Simulation summary

Q: What does PBEsol + non-self-consistent spin-orbit coupling on rescaled r2SCAN geometries give for HfN (space group Fm-3m)?
A: The bulk density of states at the Fermi level is 0.295 states/(eV atom).